a-SiO2 with 4.1 surface OH sites per nm², band of the Si-O stretch of OH bonded to Si (mixed with the motion of the slab's own bonds; the lower in wavenumber of 2 such; one mode per cell) at the reacting site before the step O-H* + SiMe3Cl → O-SiMe2Cl* + CH4, slab model with a cell area of 1.5 nm² | rev-vdW-DF2 (remark: one small patch, and a learned potential made the glass) | average bond length for the stretching mode 1.649 Å
otherwise H-covered Si(001)-2×1, band of the Si-H stretch of SiH bonded to Cl and two Si (one mode per cell) at the reacting site before the step Cl* + H* → HCl(g) (with one atom from each of two neighbouring top atoms that aren't dimerised (SiH-Cl and SiH-H); each site atom also has an outer H), 2.4 nm² cell | r2SCAN+rVV10 | average bond length for the stretching mode 1.490 Å | Cartesian force constant of the bonded pair projected onto the bond axis 15.8 eV/Å²
β-Si3N4(0001) functionalized with NH2 at 6.0/nm² and NH at 6.0/nm², band of the C-H stretch of CH2 bonded to C and N (the lower in wavenumber of 2 such; 4 modes per cell) at the reacting site after the step N-H* + Hf(NEtMe)4 → N-Hf(NEtMe)3* + HNEtMe, slab model with a cell area of 1.5 nm² | r2SCAN+rVV10 (remark: the product may have lower forms) | average bond length for the stretching mode 1.108 Å | Cartesian force constant of the bonded pair projected onto the bond axis 25.5 eV/Å² | fraction of the band's vibrational character from the assigned motion 79 %